DFT results

Calculations on yttrium tungstate (Y$_{2}$W$_{3}$O$_{12}$) (space group Pbcn, no. 60) with r²SCAN0 yield a net magnetization of 0.00 Bohr magnetons per atom.

Calculations on Sc$_{3}$BN (space group R$\bar{3}$m, no. 166) with DFT (r2SCAN) yield a mean atomic volume of 15.2 Å^3/atom.

With r²SCAN+rVV10, we obtain for Re2AgB3 (space group P-3m1) a net magnetization of 0.00 Bohr magnetons per atom.

Calculations on calcium scandium germanate garnet with hybrid DFT (HSE06) yield a theoretical band gap of 5.50 eV.

Calculations on BiTe$_{2}$ (space group C2/m, no. 12) with r²SCAN+rVV10 yield a mean atomic volume of 35.1 Å^3/atom.

Calculations on YTcRu (space group Amm2) with DFT (r2SCAN) yield a theoretical band gap of 0.00 eV.

Calculations on TiOSe (space group P2$_{1}$3, no. 198) with r²SCAN+U yield a density of 5.50 g/cm³ and a formation energy with respect to competing phases of 186 meV atom⁻¹.

Calculations on Ba2AgReN4 (space group P21/m) with DFT (r2SCAN) yield a net magnetization of 0.00 Bohr magnetons per atom.

Calculations on K$_{2}$AgVSe$_{4}$ (space group Fddd, no. 70) with hybrid DFT (HSE06) yield a theoretical smallest direct band-gap energy E$_{g}$,dir of 1.59 eV and a theoretical band gap with SOC of 1.44 eV.

With a learned potential, harmonic, on a structure that the potential relaxed and DFT didn't, we obtain for Mo4Co2Si5 (space group Ibam) a lowest Γ-point optical phonon frequency from a machine-learned potential (negative if imaginary) of -88 1/cm, an ω$_{max}$(Γ) (MLIP, no LO-TO splitting) of 502 1/cm, a lowest phonon frequency at cell-doubling wavevectors from a machine-learning potential (negative if imaginary) of -87 1/cm, a most negative phonon frequency (MLIP, 0 if no imaginary modes) of -88 1/cm and a maximum phonon frequency (machine-learning potential) of 505 1/cm.

Calculations on thorium(II) chloride (ThCl$_{2}$) (space group P6$_{3}$/mmc, no. 194) with optB86b-vdW yield a formation energy per atom of -1.94 eV per atom.

Calculations on CdZnP$_{4}$ (space group Pc, no. 7) with HSEsol yield a theoretical band gap of 2.10 eV.

Calculations on BePd2S3 (space group I-4m2) with hybrid DFT (HSE06) yield a theoretical smallest direct band-gap energy E$_{g}$,dir of 1.24 eV.

Calculations on the (012) facet of ZnAlON (space group I2$_{1}$2$_{1}$2$_{1}$, no. 24) with DFT (r2SCAN) yield an ionization energy of 5.21 eV.

Calculations on Ga$_{2}$GeSbAs (space group Imm2, no. 44) with r²SCAN+rVV10 yield a density of 5.47 g/cm³, a formation energy with respect to competing phases of 40 meV atom⁻¹ and a cohesive energy of 3.41 eV per atom.

With DFT (r2SCAN), we obtain for MnSiP$_{5}$ (space group C2/m, no. 12) an optical permittivity ε$_{opt}$ of 16.63, a lowest optic-mode frequency ω$_{opt}$,min of 158 1/cm, a top of the phonon spectrum at Γ with the LO–TO correction applied of 535 1/cm, a highest principal index of refraction of 4.12 and an average Mn BEC of -7.20 e.

With r²SCAN+rVV10, we obtain for ZnSiSe$_{3}$ (space group I$\bar{4}$2d, no. 122) a density of 4.61 g/cm³, a formation energy with respect to competing phases of 19 meV atom⁻¹ and a cohesive energy of 3.54 eV per atom.

With DFT (r2SCAN), we obtain for Ge$_{4}$SiO$_{4}$TeSe$_{5}$ (space group C222$_{1}$, no. 20) a shear modulus μ of 12 GPa and a Young's modulus of 26 GPa.

With Boltzmann equation in PET-MAD, on a structure that the potential relaxed and DFT didn't, we obtain for GaAl$_{2}$As$_{3}$ (space group Imm2, no. 44) (temperature: 300) a directionally averaged lattice contribution to the thermal conductivity at room temperature (MLFF + BTE) of 41.46 W/m-K, a lattice thermal conductivity along the most conductive direction at room temperature from the Boltzmann transport equation with a machine-learned potential of 44.41 W/m-K, a lowest directional lattice thermal conductivity at room temperature from the Boltzmann transport equation with a machine-learning interatomic potential of 39.39 W/m-K, an anisotropy factor κ$_{lat}$(max)/κ$_{lat}$(min) at room temperature from the BTE with MLIP force constants of 1.13, an average isotopically pure lattice thermal conductivity at room temperature (BTE, machine-learning potential) of 42.12 W/m-K and a mean relative phonon linewidth at room temperature (BTE, machine-learning potential) of 0.38 %.

Calculations on HfCl2 (space group P63/mmc) with hybrid DFT (HSE06) yield a theoretical band gap of 1.42 eV.

With r²SCAN+U, we obtain for the (20$\bar{1}$) facet of Cu$_{2}$HgO$_{2}$ (space group C2/m, no. 12) an ionization energy of 5.21 eV.

With PBEsol, with independent particles, we obtain for Hg$_{3}$In$_{6}$P$_{5}$S$_{4}$ (space group I$\bar{4}$m2, no. 119) (gap: HSE06) a film thickness required to reach an optical density of 3 at 193 nm of 53 nm, a thin-film refractive index (n) at λ = 193 nm of 1.46 and a film k at 193 nm of 2.04.

Calculations on Cr$_{2}$AlB$_{2}$ MAB phase with phonons alone in PBEsol, at 300 K yield an electron mean free path λ (300 K) of 14.4 nm.

With r²SCAN+rVV10, we obtain for InSbS (space group Pnma, no. 62) a shear modulus μ of 20 GPa and a Young's modulus of 49 GPa.

Calculations on CoNi$_{3}$Si$_{8}$ (space group C2/m, no. 12) with phonons alone in PBEsol, at 300 K yield an electron mean free path λ (300 K) of 23.2 nm.

Calculations on CaScHf$_{4}$Pt$_{4}$Cu$_{2}$Sn$_{5}$Sb (space group P3m1, no. 156) with DFT (r2SCAN) yield a mean atomic volume of 21.3 Å^3/atom.

With DFT (r2SCAN), we obtain for KFe$_{2}$As$_{2}$ (space group I4/mmm, no. 139) a formation energy per atom of -0.40 eV per atom.

With DFT (r2SCAN), we obtain for Ni3PdZn4 (space group P4/mmm) a net magnetization of 0.00 Bohr magnetons per atom.

Calculations on BaIrP (space group P2$_{1}$3, no. 198) with r²SCAN+rVV10 yield a density of 8.81 g/cm³, a formation energy with respect to competing phases of -132 meV atom⁻¹, a cohesive energy of 5.52 eV per atom and a density of states at the Fermi level of 0.28 per eV per atom.

Calculations on Rb$_{4}$Hf$_{2}$(O$_{2}$)F$_{10}$ (space group Pnnm, no. 58) with hybrid DFT (HSE06) yield a theoretical band gap of 6.26 eV.

With DFT (r2SCAN), we obtain for the (001) facet of Li$_{3}$Mn$_{3}$Sb$_{2}$ (space group Cm, no. 8) a surface energy γ of 0.50 J/m2.

Calculations on NaPd$_{3}$B$_{2}$ (space group P6/mmm, no. 191) with DFT (r2SCAN) yield a compression modulus of 158 GPa.